compound, symmetry, system, theory, remark, mean electron mass [m_e]
CSe2, "P42/mnm, #136", -, r2SCAN+D3(BJ), doubtful, 1.13
wolframite-type GaTaO4, -, biaxially strained by +1% in the (001) plane, HSE06 hybrid DFT, -, 0.85